Simulation summary

formula & space group & case & functional & remark & result \\
\hline
Ag3TiAl4 & P4/mmm & - & optB86b-vdW & - & mean density of states in a window of roughly ±0.2 eV centred on EF 0.437 states/eV per atom \\
ordered Ge₀.₅SiSn₀.₅C & I-4m2, #119 & - & LDA & without LO-TO splitting & ω_max(Γ) 632 cm^-1 \\
Pt2InSn & P4/mmm & on the lattice of Rh2InSn & LDA & - & mean density of states in a window of roughly ±0.2 eV centred on EF 0.314 states/eV per atom; average Fermi velocity 8.937 10⁵ m/s \\
Cs2CdSnI6 & Fm-3m & - & WC & - & atomic volume 44.2 A^3/atom \\
Mo₄WNb & Cmmm, #65 & - & HSE06 & - & ΔHf -0.08 eV atom⁻¹ \\
CsRbHgTe & I-4m2 & - & r2SCAN+D3(BJ)-ATM & - & average ε∞ 5.467; orientationally averaged refractive index in the long-wavelength limit 2.338; Δn (ne − no) 0.000 \\
Cu₃Nb & P4/nmm, #129 & - & PET-OMat-S (machine-learned potential) & - & ΔHf 0.04 eV atom⁻¹ \\
SnAl₂S & I-42d, #122 & - & PBEsol & - & ΔHf -0.27 eV atom⁻¹ \\